Relaxed structures from a DFT study of an adlayer of MeCp on Ir(100)

They can include metastable forms and reference structures, such as a clean host or a free molecule. Learned potentials proposed many of the starting structures, and made any amorphous part.

A slab (C24H28Ir80), relaxed in rev-vdW-DF2 with the first 48 atoms held:
132
Lattice="10.9144 0 0 0 10.9144 0 0 0 27.5" pbc="T T F"
Ir 0 0 6
Ir 2.729 0 6
Ir 5.457 0 6
Ir 8.186 0 6
Ir 0 2.729 6
Ir 2.729 2.729 6
Ir 5.457 2.729 6
Ir 8.186 2.729 6
Ir 0 5.457 6
Ir 2.729 5.457 6
Ir 5.457 5.457 6
Ir 8.186 5.457 6
Ir 0 8.186 6
Ir 2.729 8.186 6
Ir 5.457 8.186 6
Ir 8.186 8.186 6
Ir 1.364 1.364 7.929
Ir 4.093 1.364 7.929
Ir 6.822 1.364 7.929
Ir 9.55 1.364 7.929
Ir 1.364 4.093 7.929
Ir 4.093 4.093 7.929
Ir 6.822 4.093 7.929
Ir 9.55 4.093 7.929
Ir 1.364 6.822 7.929
Ir 4.093 6.822 7.929
Ir 6.822 6.822 7.929
Ir 9.55 6.822 7.929
Ir 1.364 9.55 7.929
Ir 4.093 9.55 7.929
Ir 6.822 9.55 7.929
Ir 9.55 9.55 7.929
Ir 0 0 9.859
Ir 2.729 0 9.859
Ir 5.457 0 9.859
Ir 8.186 0 9.859
Ir 0 2.729 9.859
Ir 2.729 2.729 9.859
Ir 5.457 2.729 9.859
Ir 8.186 2.729 9.859
Ir 0 5.457 9.859
Ir 2.729 5.457 9.859
Ir 5.457 5.457 9.859
Ir 8.186 5.457 9.859
Ir 0 8.186 9.859
Ir 2.729 8.186 9.859
Ir 5.457 8.186 9.859
Ir 8.186 8.186 9.859
Ir 1.386 1.335 11.842
Ir 4.089 1.354 11.821
Ir 6.826 1.359 11.813
Ir 9.573 1.375 11.827
Ir 1.359 4.084 11.799
Ir 4.103 4.094 11.828
Ir 6.819 4.109 11.796
Ir 9.56 4.109 11.825
Ir 1.363 6.813 11.812
Ir 4.115 6.795 11.83
Ir 6.835 6.83 11.835
Ir 9.553 6.816 11.821
Ir 1.373 9.551 11.829
Ir 4.09 9.555 11.796
Ir 6.828 9.565 11.826
Ir 9.544 9.553 11.797
Ir 2.73 2.748 13.639
Ir 5.477 2.707 13.645
Ir 8.167 2.745 13.633
Ir 2.75 8.164 13.637
Ir 5.431 8.214 13.644
Ir 10.912 8.194 13.64
Ir 8.21 0.03 13.698
Ir 10.893 2.707 13.744
Ir 2.694 5.434 13.659
Ir 8.177 5.434 13.664
Ir 0.018 5.482 13.709
Ir 8.165 8.169 13.736
Ir 5.442 10.901 13.661
Ir 10.884 10.88 13.67
Ir 5.46 5.509 13.82
Ir 2.718 0.044 13.854
C 6.147 2.972 15.632
C 2.312 3.326 15.624
C 7.6 3.319 15.594
C 2.085 4.808 15.604
C 7.705 4.818 15.642
C 3.351 8.492 15.633
C 4.817 8.809 15.587
C 10.479 8.762 15.636
C 4.962 10.304 15.647
C 10.279 10.252 15.617
C 0.995 2.674 15.732
C 10.889 3.673 15.738
C 5.41 4.232 15.724
C 0.592 5.027 15.74
C 9.14 8.15 15.733
C 8.145 9.176 15.722
C 8.793 10.511 15.722
C 2.655 9.782 15.762
C 6.322 5.343 15.854
C 3.603 10.855 15.911
H 0.871 1.672 16.135
H 8.979 7.161 16.147
H 5.831 2.11 16.224
H 3.117 2.947 16.246
H 9.922 3.524 16.211
H 4.42 4.289 16.164
H 3.018 7.647 16.249
H 7.162 9.057 16.17
H 1.676 9.847 16.226
H 8.235 2.772 16.29
H 8.473 5.218 16.316
H 2.689 5.402 16.309
H 5.44 8.254 16.283
H 0.356 8.365 16.273
H 5.76 10.686 16.298
H 10.878 10.826 16.341
C 8.431 0.464 16.909
H 7.392 0.818 16.9
H 9.104 1.33 16.978
C 0.264 5.826 16.986
C 6.123 6.261 17.029
H 0.81 6.777 17.019
H 6.772 7.147 16.995
C 3.471 0.836 17.117
H 4.156 1.693 17.106
H 10.11 6.025 17.129
H 5.075 6.567 17.154
H 2.449 1.19 17.295
H 8.577 10.786 17.833
H 0.599 5.235 17.861
H 6.41 5.695 17.936
H 3.758 0.221 17.991

A slab (C30H35Ir80), relaxed in rev-vdW-DF2 with the first 48 atoms held:
145
Lattice="10.9144 0 0 0 10.9144 0 0 0 27.5" pbc="T T F"
Ir 0 0 6
Ir 2.729 0 6
Ir 5.457 0 6
Ir 8.186 0 6
Ir 0 2.729 6
Ir 2.729 2.729 6
Ir 5.457 2.729 6
Ir 8.186 2.729 6
Ir 0 5.457 6
Ir 2.729 5.457 6
Ir 5.457 5.457 6
Ir 8.186 5.457 6
Ir 0 8.186 6
Ir 2.729 8.186 6
Ir 5.457 8.186 6
Ir 8.186 8.186 6
Ir 1.364 1.364 7.929
Ir 4.093 1.364 7.929
Ir 6.822 1.364 7.929
Ir 9.55 1.364 7.929
Ir 1.364 4.093 7.929
Ir 4.093 4.093 7.929
Ir 6.822 4.093 7.929
Ir 9.55 4.093 7.929
Ir 1.364 6.822 7.929
Ir 4.093 6.822 7.929
Ir 6.822 6.822 7.929
Ir 9.55 6.822 7.929
Ir 1.364 9.55 7.929
Ir 4.093 9.55 7.929
Ir 6.822 9.55 7.929
Ir 9.55 9.55 7.929
Ir 0 0 9.859
Ir 2.729 0 9.859
Ir 5.457 0 9.859
Ir 8.186 0 9.859
Ir 0 2.729 9.859
Ir 2.729 2.729 9.859
Ir 5.457 2.729 9.859
Ir 8.186 2.729 9.859
Ir 0 5.457 9.859
Ir 2.729 5.457 9.859
Ir 5.457 5.457 9.859
Ir 8.186 5.457 9.859
Ir 0 8.186 9.859
Ir 2.729 8.186 9.859
Ir 5.457 8.186 9.859
Ir 8.186 8.186 9.859
Ir 1.374 1.365 11.835
Ir 4.104 1.362 11.836
Ir 6.831 1.37 11.831
Ir 9.566 1.36 11.828
Ir 1.373 4.075 11.832
Ir 4.083 4.089 11.815
Ir 6.827 4.107 11.818
Ir 9.541 4.091 11.794
Ir 1.36 6.822 11.828
Ir 4.087 6.83 11.792
Ir 6.812 6.823 11.819
Ir 9.552 6.821 11.815
Ir 1.371 9.542 11.823
Ir 4.113 9.56 11.837
Ir 6.802 9.569 11.831
Ir 9.559 9.554 11.789
Ir 5.462 2.752 13.603
Ir 8.201 8.199 13.617
Ir 2.736 10.905 13.62
Ir 8.217 10.877 13.642
Ir 8.149 2.711 13.718
Ir 0.002 2.751 13.654
Ir 2.731 5.434 13.657
Ir 10.87 5.435 13.652
Ir 5.427 5.474 13.665
Ir 8.177 5.495 13.714
Ir 2.736 8.215 13.692
Ir 5.459 8.158 13.695
Ir 10.905 8.161 13.707
Ir 0.021 10.908 13.71
Ir 5.486 0.02 13.782
Ir 2.734 2.721 13.758
H 3.326 1.388 15.564
H 5.197 1.58 15.553
C 10.516 3.457 15.62
C 10.237 4.917 15.613
C 4.793 6.002 15.635
C 8.787 8.709 15.569
C 8.806 10.206 15.563
C 9.234 2.754 15.699
C 8.164 3.706 15.686
C 3.334 5.684 15.67
C 2.607 6.931 15.685
C 4.924 7.508 15.691
C 3.53 8.035 15.671
C 10.232 10.615 15.731
C 8.736 5.079 15.755
C 10.198 8.266 15.764
C 5.484 0.553 15.92
C 2.946 2.371 15.915
H 1.571 6.985 16.004
H 9.145 1.765 16.127
C 0.062 9.427 16.074
H 0.446 3.132 16.232
H 7.195 3.517 16.152
H 2.961 4.837 16.244
H 8.035 8.263 16.217
H 3.341 8.96 16.195
H 10.46 0.593 16.312
H 5.429 5.448 16.336
H 10.849 5.498 16.321
H 10.414 7.332 16.28
H 8.078 10.649 16.252
H 4.895 3.447 16.36
H 3.468 10.622 16.446
H 7.433 1.474 16.606
H 1.062 1.381 16.655
C 3.955 3.06 16.747
H 6.049 9.076 16.718
C 5.768 8.026 16.833
C 4.446 10.911 16.805
C 6.574 0.877 16.868
C 1.893 2.033 16.89
H 6.663 7.419 16.947
H 1.779 10.326 17.037
C 8.32 5.72 17.067
C 1.096 9.477 17.142
H 7.238 5.647 17.232
H 8.637 6.759 17.197
H 1.651 8.547 17.288
H 5.191 7.93 17.774
H 8.802 5.135 17.874
C 3.53 3.117 18.042
C 6.192 0.559 18.14
C 2.236 2.462 18.143
H 0.529 9.657 18.078
C 4.858 10.905 18.107
H 4.079 3.554 18.878
H 6.759 0.77 19.049
H 3.065 10.192 19.074
H 0.548 1.671 19.223
C 4.117 10.407 19.304
C 1.466 2.25 19.406
H 4.573 9.482 19.7
H 1.171 3.21 19.862
H 4.141 0.23 20.123
H 2.063 1.713 20.162

A slab (C30H35Ir80), relaxed in rev-vdW-DF2 with the first 48 atoms held:
145
Lattice="10.9144 0 0 0 10.9144 0 0 0 27.5" pbc="T T F"
Ir 0 0 6
Ir 2.729 0 6
Ir 5.457 0 6
Ir 8.186 0 6
Ir 0 2.729 6
Ir 2.729 2.729 6
Ir 5.457 2.729 6
Ir 8.186 2.729 6
Ir 0 5.457 6
Ir 2.729 5.457 6
Ir 5.457 5.457 6
Ir 8.186 5.457 6
Ir 0 8.186 6
Ir 2.729 8.186 6
Ir 5.457 8.186 6
Ir 8.186 8.186 6
Ir 1.364 1.364 7.929
Ir 4.093 1.364 7.929
Ir 6.822 1.364 7.929
Ir 9.55 1.364 7.929
Ir 1.364 4.093 7.929
Ir 4.093 4.093 7.929
Ir 6.822 4.093 7.929
Ir 9.55 4.093 7.929
Ir 1.364 6.822 7.929
Ir 4.093 6.822 7.929
Ir 6.822 6.822 7.929
Ir 9.55 6.822 7.929
Ir 1.364 9.55 7.929
Ir 4.093 9.55 7.929
Ir 6.822 9.55 7.929
Ir 9.55 9.55 7.929
Ir 0 0 9.859
Ir 2.729 0 9.859
Ir 5.457 0 9.859
Ir 8.186 0 9.859
Ir 0 2.729 9.859
Ir 2.729 2.729 9.859
Ir 5.457 2.729 9.859
Ir 8.186 2.729 9.859
Ir 0 5.457 9.859
Ir 2.729 5.457 9.859
Ir 5.457 5.457 9.859
Ir 8.186 5.457 9.859
Ir 0 8.186 9.859
Ir 2.729 8.186 9.859
Ir 5.457 8.186 9.859
Ir 8.186 8.186 9.859
Ir 4.092 1.366 11.792
Ir 6.838 1.353 11.813
Ir 9.569 1.372 11.833
Ir 1.358 4.08 11.837
Ir 4.079 4.098 11.824
Ir 6.801 4.085 11.817
Ir 9.548 4.096 11.829
Ir 1.372 6.825 11.793
Ir 4.087 6.816 11.825
Ir 6.808 6.824 11.788
Ir 9.543 6.822 11.799
Ir 4.084 9.541 11.828
Ir 1.366 9.569 11.837
Ir 6.826 9.552 11.816
Ir 9.555 9.565 11.815
Ir 1.352 1.361 11.86
Ir 5.454 0.005 13.628
Ir 8.186 2.733 13.602
Ir 0.016 5.476 13.637
Ir 8.161 8.177 13.631
Ir 10.889 8.168 13.633
Ir 2.78 0.037 13.722
Ir 8.182 0 13.702
Ir 2.747 2.71 13.661
Ir 5.503 2.747 13.734
Ir 2.698 5.44 13.718
Ir 5.434 5.488 13.664
Ir 8.201 5.454 13.697
Ir 2.756 8.195 13.702
Ir 5.479 8.195 13.706
Ir 0.003 10.867 13.729
Ir 10.893 2.717 13.765
C 5.02 0.505 15.619
H 0.032 0.629 15.642
C 3.287 2.178 15.641
C 0.537 6.066 15.617
C 5.728 6.183 15.645
C 0.199 7.512 15.629
C 7.622 7.669 15.609
C 3.518 0.68 15.679
H 8.654 1.523 15.712
C 6.953 5.398 15.715
C 2.046 5.945 15.737
C 8.096 6.273 15.713
C 2.561 7.343 15.678
C 6.11 7.638 15.71
C 1.449 8.254 15.656
C 8.716 0.419 15.788
C 5.635 1.841 15.752
C 4.605 2.828 15.76
H 0.644 3.75 15.776
H 8.914 4.158 15.832
C 10.1 10.818 15.845
H 1.512 9.29 15.949
C 10.8 2.989 16.005
H 6.967 4.367 16.055
H 6.63 2 16.166
H 4.719 3.824 16.177
H 4.868 5.872 16.238
H 9.01 6.029 16.248
H 3.482 7.582 16.198
H 10.253 7.876 16.194
H 8.117 8.417 16.237
H 5.417 10.605 16.224
H 2.496 2.57 16.278
H 10.878 5.44 16.312
C 9.505 3.519 16.465
H 3.284 9.836 16.922
H 1.859 10.892 16.944
C 2.952 10.88 16.894
C 2.461 5.222 17.011
C 5.675 8.29 17.016
C 10.191 10.01 16.995
C 8.06 10.795 16.959
H 2.018 4.225 17.112
H 3.546 5.131 17.145
H 4.597 8.435 17.14
C 0.322 2.172 17.154
H 6.17 9.254 17.165
H 7.055 0.135 17.285
H 1.274 1.673 17.255
H 0.174 9.552 17.405
C 9.206 3.073 17.731
C 8.951 10.017 17.685
H 3.333 0.457 17.812
H 6.008 7.635 17.845
H 2.086 5.817 17.867
C 10.311 2.249 18.159
H 7.409 4.194 18.184
H 7.319 2.459 18.578
C 7.989 3.339 18.557
H 8.662 8.225 18.854
C 8.687 9.322 18.983
H 10.4 1.782 19.142
H 7.723 9.627 19.413
H 8.263 3.547 19.604
H 9.476 9.539 19.721

A slab (C30H35Ir80), relaxed in rev-vdW-DF2 with the first 48 atoms held:
145
Lattice="10.9144 0 0 0 10.9144 0 0 0 27.5" pbc="T T F"
Ir 0 0 6
Ir 2.729 0 6
Ir 5.457 0 6
Ir 8.186 0 6
Ir 0 2.729 6
Ir 2.729 2.729 6
Ir 5.457 2.729 6
Ir 8.186 2.729 6
Ir 0 5.457 6
Ir 2.729 5.457 6
Ir 5.457 5.457 6
Ir 8.186 5.457 6
Ir 0 8.186 6
Ir 2.729 8.186 6
Ir 5.457 8.186 6
Ir 8.186 8.186 6
Ir 1.364 1.364 7.929
Ir 4.093 1.364 7.929
Ir 6.822 1.364 7.929
Ir 9.55 1.364 7.929
Ir 1.364 4.093 7.929
Ir 4.093 4.093 7.929
Ir 6.822 4.093 7.929
Ir 9.55 4.093 7.929
Ir 1.364 6.822 7.929
Ir 4.093 6.822 7.929
Ir 6.822 6.822 7.929
Ir 9.55 6.822 7.929
Ir 1.364 9.55 7.929
Ir 4.093 9.55 7.929
Ir 6.822 9.55 7.929
Ir 9.55 9.55 7.929
Ir 0 0 9.859
Ir 2.729 0 9.859
Ir 5.457 0 9.859
Ir 8.186 0 9.859
Ir 0 2.729 9.859
Ir 2.729 2.729 9.859
Ir 5.457 2.729 9.859
Ir 8.186 2.729 9.859
Ir 0 5.457 9.859
Ir 2.729 5.457 9.859
Ir 5.457 5.457 9.859
Ir 8.186 5.457 9.859
Ir 0 8.186 9.859
Ir 2.729 8.186 9.859
Ir 5.457 8.186 9.859
Ir 8.186 8.186 9.859
Ir 1.358 1.352 11.835
Ir 4.102 1.376 11.791
Ir 6.836 1.366 11.822
Ir 9.555 1.377 11.834
Ir 1.364 4.105 11.833
Ir 4.091 4.119 11.83
Ir 6.821 4.075 11.82
Ir 9.565 4.094 11.823
Ir 1.359 6.81 11.816
Ir 4.084 6.829 11.828
Ir 6.808 6.823 11.787
Ir 9.561 6.811 11.803
Ir 1.356 9.557 11.825
Ir 4.086 9.551 11.812
Ir 6.824 9.556 11.803
Ir 9.562 9.557 11.804
Ir 5.444 0.011 13.632
Ir 2.743 2.721 13.643
Ir 8.167 5.506 13.636
Ir 10.888 8.15 13.649
Ir 8.166 8.188 13.625
Ir 2.763 0.043 13.709
Ir 0.047 2.691 13.679
Ir 8.224 2.74 13.704
Ir 5.504 2.751 13.727
Ir 5.439 5.447 13.68
Ir 2.707 5.476 13.729
Ir 2.753 8.203 13.668
Ir 5.459 8.257 13.717
Ir 0.009 10.856 13.712
Ir 8.177 10.886 13.661
Ir 10.851 5.39 13.908
H 8.496 1.216 15.468
C 9.957 4.238 15.535
C 4.933 0.481 15.621
H 10.901 0.716 15.633
C 3.22 2.177 15.624
C 6.465 5.603 15.641
C 7.782 6.258 15.611
C 5.457 6.616 15.569
C 7.557 7.727 15.606
C 1.444 8.427 15.631
C 8.752 0.163 15.728
C 3.433 0.682 15.683
C 5.56 1.811 15.736
C 4.542 2.813 15.738
C 8.684 3.42 15.745
C 0.779 6.18 15.704
C 0.274 7.575 15.657
C 2.646 7.639 15.691
C 6.074 7.947 15.749
C 0.1 3.212 15.809
C 2.284 6.183 15.752
H 1.426 9.482 15.839
C 10.183 10.788 15.839
H 1.098 3.609 15.966
H 7.798 3.986 16.002
H 4.489 6.445 15.993
H 6.559 1.954 16.134
H 4.645 3.809 16.154
H 6.287 4.668 16.168
H 10.305 7.854 16.236
H 3.499 8.036 16.23
H 5.332 10.593 16.237
H 2.438 2.542 16.295
H 9.923 4.982 16.348
H 8.569 5.902 16.275
H 8.195 8.324 16.265
H 0.402 5.62 16.562
C 10.445 2.461 16.936
C 8.134 10.588 16.907
C 2.816 0.128 16.958
H 1.75 0.38 17.031
C 9.096 2.632 16.959
C 2.75 5.454 17.018
H 2.338 4.439 17.079
C 5.649 8.511 17.104
H 4.646 8.947 17.147
H 2.932 9.959 17.079
C 10.341 10.097 17.075
H 3.834 5.374 17.162
H 7.1 10.78 17.168
H 6.353 9.248 17.485
H 0.357 9.773 17.536
H 0.118 1.982 17.723
C 9.096 9.994 17.73
H 3.322 0.608 17.82
H 5.665 7.672 17.827
H 2.358 6.011 17.891
H 7.253 1.981 17.959
C 8.222 2.456 18.162
H 7.995 3.451 18.589
H 8.734 1.867 18.936
H 8.565 8.312 18.975
C 8.863 9.372 19.071
H 8.058 9.883 19.621
H 9.772 9.399 19.691
